a neutral Ne atom interacting with a neutral Mg atom in vacuum (for the lowest state found, signed by the polarity of the magnesium end) was studied in scalar-relativistic r²SCAN, where its dipole moment (0.35 Å apart) equals -2.08 D, its dipole moment (0.4 Å apart) equals -2.37 D, its dipole moment (0.45 Å apart) equals -2.53 D, its dipole moment (0.5 Å apart) equals -2.60 D, its dipole moment (0.6 Å apart) equals -2.65 D and its dipole moment (0.7 Å apart) equals 0.62 D.
Within PBEsol on HSE06 geometries, substitutional W on the Ga site in monoclinic Ga2O3 (charge +2, spin 1/2, on the Ga site with 6 O at a mean 2.00 Å, about Cs symmetry, nucleus: Ga with 4 O at 1.81 to 1.93 Å, 3.4 Å from the atom with the most spin) (remark: the isotropic part lacks core polarization) is found to have an isotropic ⁶⁹Ga hyperfine coupling a of 12.4 MHz and an axial ⁶⁹Ga hyperfine coupling b (A∥ = a + 2b) of 0.43 MHz.
The reaction H(g) + CH3* → CH2* + H2(g) (abstraction by a radical) at a surface C atom at a step's edge on stepped (0001) surface of 4H-SiC (bilayer step height), all other surface sites capped by H (H on an adjacent C, 2.62 nm² surface cell) was studied in r²SCAN+rVV10 (remark: not checked against measurements), where its adsorption energy before reaction (negative if bound) equals -0.07 eV, its reaction energy (from the separated reactants to the separated products) equals -0.54 eV, its reaction energy (from the separated reactants to the adsorbed products, before desorption) equals -0.56 eV and its desorption energy of the gaseous product equals 0.03 eV.
Within PBEsol on rescaled r²SCAN geometries, an unsupported (10-10) film with a thickness of 0.37 nm, made of NbSi2 (P6222, no. 180) (5-layer slab, Si-terminated on both sides, outermost Si–Si interlayer spacing 0.66 Å before relaxation, transport along [0001] at 300 K) (remark: not checked against measurements) is found to have a ballistic conductance per width of 1.56 G₀/nm, a ballistic conductance per cross-sectional area of 0.327 ×10¹⁵ S/m², a ratio to the bulk's ballistic conductance per area of 0.931 and a ratio to the bulk's conductivity (at the same constant relaxation time) of 0.888.
Within DD-RSH-CAM, substitutional Re on the Sc site in ordered Sc0.125Al0.875N (Cm, no. 8) (alloy with ordered site occupancies) is found to have an emission width at 300 K (hole capture at charge +1) of 0.60 eV.
a near-interface V_Si in the Si(001)/SiO2 system, interface model 3 (0.6 Å from interface 2 into the Si, bonds to 2 O and 2 Si) was studied in HSE06 (remark: one site in one model; this method missed its lab check), where its isotropic Si-29 hyperfine coupling of the atom with the most spin (charge state -1) equals -197.8 MHz.
the appearance of Ni⁺ from gas-phase NiF under electron impact (co-products: F + 2 e⁻) was studied in ωB97M-V//ωB97X-D3(BJ) (remark: not checked against measurements), where its thermochemical threshold energy at 0 K equals 11.99 eV.
TiCpCl2 adsorbed on Si/Ti-terminated C54-TiSi2(131) (axes a < b < c) was studied in RPBE//rev-vdW-DF2 (remark: the same calculation in rev-vdW-DF2 missed its lab check), where its formation energy (against Ti(s), CH4(g), HCl(g) and H2(g)) equals 1.07 eV.
Within r²SCAN+rVV10, the reaction [C2H3O2]* + Mo(C6H6)2 → [C2H3O2]Mo(C6H6)* + C6H6 at a full inhibitor layer of acetic acid (bound by AcOH + NH2* → C2H3O2* + NH3; 4.3 per nm²) on a-Si3N4 with an areal density of 4.3 per nm² for NH2 and 4.3 per nm² for NH (1.16 nm² of surface per supercell) (remark: not checked against measurements; a structure isn't fully relaxed; its edge-sharing tetrahedra may be unusually reactive; one patch of a glass that a learned potential made; the slab has a lower form) is found to have a reaction energy (from the separated reactants to the adsorbed products) of -0.14 eV and a reaction energy (from the separated reactants to the separated products) of 1.40 eV.
Within RPBE on r²SCAN+rVV10 geometries, one Pt atom on free-standing pristine monolayer h-BN, at 2% biaxial tension (remark: not checked against measurements) is found to have a barrier to pass through the sheet from where it lands of 5.67 eV.
Within r²SCAN-D4//PBE0-D3(BJ), the gas-phase reaction SiH3(NHtBu) → SiH3(NH2) + Me2C=CH2 (remark: not checked against measurements) is found to have a reaction enthalpy at 298 K of 62.1 kJ/mol.
Within r²SCAN+rVV10//rev-vdW-DF2, the reaction CCHCHCCCHO* + O* → CCHCHCCCO* + OH* on the Ir(211) surface (remark: the same calculation in rev-vdW-DF2 missed its lab check) is found to have an activation barrier from the separately adsorbed reactants of 1.75 eV.
Within B3LYP-D4/C-PCM, the second transition state for Si–O bond cleavage in Si(OSiH3)2Cl-OSiH3 (SiO2 cluster model) by H3PO4 in aqueous solution (3 further explicit waters, etchant at 1 mol/L, associative path; at this point: Si-O breaks and H transfer) is found to have a Si-O distance (bond to the leaving group) of 1.864 Å and a magnitude of the imaginary frequency of 629 cm-1.
an O vacancy in amorphous InGaZnO4 of low density (4.75 g/cm³) (mean over O sites bonded to 2 Ga + 1 Zn) was studied in r²SCAN (remark: a learned potential made the glass; not checked against measurements), where its energy relative to the average O site (charge +2) equals 0.19 eV.
Within optB88-vdW//r²SCAN+rVV10, the reaction MoO2(acac)2 → MoO(acac)2* + O* (MoO2(acac)2 = bis(acetylacetonato)dioxomolybdenum) on bare W(110) (1.48 nm² cell) (remark: r2SCAN+rVV10 missed its lab check on barriers; a higher saddle may lie on the way; other bonds change too; the adsorbed molecule has a nearly broken bond; the saddle may be that of another motion) is found to have an activation barrier (from the adsorbed state) of -0.21 eV.
The reaction O-H* + MoOCl4 → O-MoOCl3* + HCl at a full inhibitor layer of trimethoxy(propyl)silane (bound by Si(nPr)(OMe)3 + H* → SiC5H13O2* + CH4O; 2.8 per nm²) on non-crystalline SiO2 with 4.1 surface OH groups per square nanometer (1.45 nm² supercell, gas pressure 10 Pa) was studied in transition-state theory on optB88-vdW//r²SCAN+rVV10 (remark: not checked against measurements; one patch of a glass that a learned potential made; the slab has a lower form; with estimated vibrations), where its log10 of the net rate per site in s⁻¹, ignoring competing reactions (250 °C) equals -23.3, its log10 of the net rate per site in s⁻¹, ignoring competing reactions (400 °C) equals -18.3 and its log10 of the net rate per site in s⁻¹, ignoring competing reactions (550 °C) equals -15.1.
Within r²SCAN+rVV10, a F interstitial in GeAsSe (Pnna, no. 52) is found to have a distance from the F atom to its nearest neighbour, As (charge +1) of 1.76 Å and a distance from the F atom to its nearest neighbour, Ge (charge -1) of 1.91 Å.
Within HSE06 on r²SCAN geometries, a Zn atom (bonded to 5 O; 3.97 Å from the defect) at an O vacancy (charge 0; the missing O was bonded to 1 In and 3 Zn; nearest metals In at 1.5 Å, Zn at 1.5 Å, Zn at 2.4 Å, Zn at 2.9 Å and In at 3.5 Å) in amorphous multicomponent oxide with In, Ga and Zn cations in a mole ratio of 5:1:6 (remark: such values missed their lab check; a learned potential made the glass; it may ionize in a larger cell) is found to have a quadrupole coupling C_Q of ⁶⁷Zn of -28.3 MHz.
Within r²SCAN+rVV10, a top Zr atom (originally bonded to 6 F) carrying 1 hfac (the surface has 1 F fewer) on (-111) crystal plane of beta-phase ZrF4, as a surface (periodic surface cell, 1.80 nm² in area) is found to have a Bader charge of the Zr atom of 2.87 e, a total Bader charge of the ligands of -0.65 e, an outward displacement of the Zr atom of 0.11 Å, a length of the Zr atom's shortest bond to the surface of 2.12 Å and a number of the Zr atom's remaining bonds to the surface of 4.
Within DD-PBE0, hydrogen interstitial defect in a-In-Zn-O, In/Zn = 1/1 (EF at CBM, ½H2 as reference state, 162-atom structure no. 4) (remark: a learned potential made the glass; not checked against measurements; corrected for the glass's own relaxation) is found to have a formation energy at the most stable site (charge +1) of -1.24 eV.
Within r²SCAN+rVV10//rev-vdW-DF2, N/Ti-terminated TiN(100) with adsorbed CHCHCHCH (remark: the same calculation in rev-vdW-DF2 missed its lab check) is found to have a formation energy (against CH4(g) and H2(g)) of 6.02 eV.
perovskite SrTiO3 with 4 Ca for Sr in 8 formula units (one quasi-random cell, (110) film at 0% biaxial strain, space group Pm, pseudocubic axes a ≤ b) was studied in PBEsol (remark: the same calculation in r2SCAN+rVV10 missed its lab check; the perovskite cell's tilts and polarity may come from its cation order; for one orientation of the dopants; the cell is polar, so this may be a frozen ferroelectric's response; r2SCAN+rVV10 missed a lab check of how strain shifts anatase's soft mode; omits the quantum motion that keeps real SrTiO3 non-polar), where its soft-mode frequency along a equals 40 cm-1, its soft-mode frequency along b equals 62 cm-1, its soft-mode frequency along c equals 83 cm-1, its soft-mode share of the ionic permittivity along a equals 0.79, its soft-mode share of the ionic permittivity along b equals 0.12 and its soft-mode share of the ionic permittivity along c equals 0.77.
the Ta cluster of 5 atoms on the hydroxylated α-Al2O3(0001) surface, with 15.3 bridging OH per nm² (adsorption only, no surface reaction) was studied in rev-vdW-DF2 (remark: the same calculation in r2SCAN+rVV10 missed its lab check; rests on an intact structure that is metastable against reacting with the surface; the flat form isn't level), where its energy of the heaped or upright form less the flat-lying form equals -2.96 eV.
The reaction N-H* + HfCp2Me2 → N-Hf(C5H5)2Me* + CH4 (HfCp2Me2 = bis(cyclopentadienyl)dimethylhafnium) on AlN(0001) with a mixed 3:1 NH2:NH3 termination, one group on every top Al atom (1.00 nm² supercell, gas pressure 10 Pa) was studied in transition-state theory on optB88-vdW//r²SCAN+rVV10 (remark: r2SCAN+rVV10 missed its lab check on sticking probabilities; a higher saddle may lie on the way; an approximate top, which may be no true saddle; the polar slab has an unscreened field; the saddle may be that of another motion; with estimated vibrations), where its log10 of the net rate per site in s⁻¹, ignoring competing reactions (150 °C) equals -19.2, its log10 of the net rate per site in s⁻¹, ignoring competing reactions (250 °C) equals -15.8, its log10 of the net rate per site in s⁻¹, ignoring competing reactions (350 °C) equals -13.5 and its log10 of the net rate per site in s⁻¹, ignoring competing reactions (450 °C) equals -11.8.